Simulation summary

compound; case; method; net magnetic moment of the simulation cell (spin only) [μB]; max. atomic spin moment m_s [μB]
lead(II) oxide; neutral Pb vacancy in a sheet, supercell size: 36 atoms; DFT (LDA); 2; 0.105